First-principles data

NaSmGeO4 (space group Pnma) by r2SCAN shifted to the HSE06 gap (remark: 4f levels left out) => energy at which direct absorption first reaches 1 per micrometre 5.68 eV, computed offset of the absorption onset above the band gap 0.30 eV, energy at which direct absorption first reaches 10 per micrometre 6.48 eV, direct-transition absorption coefficient α(589 nm) 0.00 per μm, ideal solar cell efficiency η (thickness L = 0.5 μm, direct absorption) 0.0 %
FeBaKF6 (space group P312, no. 149) by r2SCAN+U shifted to the HSE06 gap => energy at which direct absorption first reaches 1 per micrometre 5.48 eV, computed offset of the absorption onset above the band gap 0.01 eV, energy at which direct absorption first reaches 10 per micrometre 6.47 eV, direct-transition absorption coefficient α(589 nm) 0.00 per μm, ideal solar cell efficiency η (thickness L = 0.5 μm, direct absorption) 0.0 %
post-perovskite NaZnF3 (space group Cmcm) by r2SCAN shifted to the HSE06 gap => energy at which direct absorption first reaches 1 per micrometre 7.85 eV, computed offset of the absorption onset above the band gap 1.09 eV, energy at which direct absorption first reaches 10 per micrometre 8.40 eV, direct-transition absorption coefficient α(589 nm) 0.00 per μm, ideal solar cell efficiency η (thickness L = 0.5 μm, direct absorption) 0.0 %
KC2O2N5 (space group P-1) by r2SCAN shifted to the HSE06 gap => energy at which direct absorption first reaches 1 per micrometre 3.50 eV, computed offset of the absorption onset above the band gap 0.07 eV, energy at which direct absorption first reaches 10 per micrometre 4.41 eV, direct-transition absorption coefficient α(589 nm) 0.00 per μm, ideal solar cell efficiency η (thickness L = 0.5 μm, direct absorption) 1.2 %
GdSbBr6 (space group C2, no. 5) by r2SCAN+rVV10 shifted to the HSE06 gap => energy at which direct absorption first reaches 1 per micrometre 3.94 eV, computed offset of the absorption onset above the band gap 0.20 eV, energy at which direct absorption first reaches 10 per micrometre 4.53 eV, direct-transition absorption coefficient α(589 nm) 0.00 per μm, ideal solar cell efficiency η (thickness L = 0.5 μm, direct absorption) 0.1 %
BaTiGeO5 (space group C2/c) by r2SCAN shifted to the HSE06 gap => energy at which direct absorption first reaches 1 per micrometre 4.39 eV, computed offset of the absorption onset above the band gap 0.13 eV, energy at which direct absorption first reaches 10 per micrometre 4.59 eV, direct-transition absorption coefficient α(589 nm) 0.00 per μm, ideal solar cell efficiency η (thickness L = 0.5 μm, direct absorption) 0.0 %
PaK2RbS4 (space group P2/m, no. 10) by r2SCAN+rVV10 shifted to the HSE06 gap => energy at which direct absorption first reaches 1 per micrometre 3.10 eV, computed offset of the absorption onset above the band gap 0.36 eV, energy at which direct absorption first reaches 10 per micrometre 3.49 eV, direct-transition absorption coefficient α(589 nm) 0.00 per μm, ideal solar cell efficiency η (thickness L = 0.5 μm, direct absorption) 3.1 %
Co2YTlCl8 (space group R-3, no. 148) by r2SCAN+U+rVV10 shifted to the HSE06 gap => energy at which direct absorption first reaches 1 per micrometre 4.51 eV, computed offset of the absorption onset above the band gap 0.19 eV, energy at which direct absorption first reaches 10 per micrometre 5.56 eV, direct-transition absorption coefficient α(589 nm) 0.00 per μm, ideal solar cell efficiency η (thickness L = 0.5 μm, direct absorption) 0.0 %
SnSrO3 (space group P2_1/m, no. 11) by r2SCAN shifted to the HSE06 gap => energy at which direct absorption first reaches 1 per micrometre 4.05 eV, computed offset of the absorption onset above the band gap 0.12 eV, energy at which direct absorption first reaches 10 per micrometre 4.81 eV, direct-transition absorption coefficient α(589 nm) 0.00 per μm, ideal solar cell efficiency η (thickness L = 0.5 μm, direct absorption) 0.0 %
KCo3FeP3O12 (space group Pnnm, no. 58) by r2SCAN+U shifted to the HSE06 gap => energy at which direct absorption first reaches 1 per micrometre 3.25 eV, computed offset of the absorption onset above the band gap 0.07 eV, energy at which direct absorption first reaches 10 per micrometre 6.36 eV, direct-transition absorption coefficient α(589 nm) 0.00 per μm, ideal solar cell efficiency η (thickness L = 0.5 μm, direct absorption) 0.7 %
PaRbCs2O4 (space group P2/m, no. 10) by r2SCAN shifted to the HSE06 gap => energy at which direct absorption first reaches 1 per micrometre 4.28 eV, computed offset of the absorption onset above the band gap 0.77 eV, energy at which direct absorption first reaches 10 per micrometre 5.32 eV, direct-transition absorption coefficient α(589 nm) 0.00 per μm, ideal solar cell efficiency η (thickness L = 0.5 μm, direct absorption) 0.3 %
C28H30N4O4 (space group P-1, no. 2) by r2SCAN+rVV10 shifted to the HSE06 gap => energy at which direct absorption first reaches 1 per micrometre 3.54 eV, computed offset of the absorption onset above the band gap 0.00 eV, energy at which direct absorption first reaches 10 per micrometre 3.61 eV, direct-transition absorption coefficient α(589 nm) 0.00 per μm, ideal solar cell efficiency η (thickness L = 0.5 μm, direct absorption) 1.1 %
LiUBr2Cl4 (space group C2) by r2SCAN+rVV10 shifted to the HSE06 gap => energy at which direct absorption first reaches 1 per micrometre 3.33 eV, computed offset of the absorption onset above the band gap 0.39 eV, energy at which direct absorption first reaches 10 per micrometre 3.61 eV, direct-transition absorption coefficient α(589 nm) 0.00 per μm, ideal solar cell efficiency η (thickness L = 0.5 μm, direct absorption) 2.5 %
BaSr2B2O6 (space group C2/m, no. 12) by r2SCAN shifted to the HSE06 gap => energy at which direct absorption first reaches 1 per micrometre 5.93 eV, computed offset of the absorption onset above the band gap 1.24 eV, energy at which direct absorption first reaches 10 per micrometre 6.94 eV, direct-transition absorption coefficient α(589 nm) 0.00 per μm, ideal solar cell efficiency η (thickness L = 0.5 μm, direct absorption) 0.0 %
SrBa2TeO6 (space group R-3, no. 148) by r2SCAN shifted to the HSE06 gap => energy at which direct absorption first reaches 1 per micrometre 5.90 eV, computed offset of the absorption onset above the band gap 0.62 eV, energy at which direct absorption first reaches 10 per micrometre 6.36 eV, direct-transition absorption coefficient α(589 nm) 0.00 per μm, ideal solar cell efficiency η (thickness L = 0.5 μm, direct absorption) 0.0 %
WLa3O6Cl3 (space group P6_3/m, no. 176) by r2SCAN shifted to the HSE06 gap => energy at which direct absorption first reaches 1 per micrometre 4.62 eV, computed offset of the absorption onset above the band gap 0.06 eV, energy at which direct absorption first reaches 10 per micrometre 4.94 eV, direct-transition absorption coefficient α(589 nm) 0.00 per μm, ideal solar cell efficiency η (thickness L = 0.5 μm, direct absorption) 0.0 %